Crystal; Symmetry; Case; Functional; Remark; Result
Sn3Ge3Si8; P1; neutral interstitial Sn (Sn_{i}), 42-atom cell, μi = μi(pure element); hybrid DFT (HSE06); doubtful: it includes the strain energy of another functional's geometry; formation energy 3.78 eV
cotunnite HfO2; Pnma; Ni substituting for Hf, 1 in 8; DFT (PBEsol); -; "unit cell dimension a 5.607 Å; b-axis lattice constant 3.255 Å; c 6.405 Å; average bond length at the dopant site (9 nearest neighbors) 2.286 Å; relative change in volume per atom -0.551 %"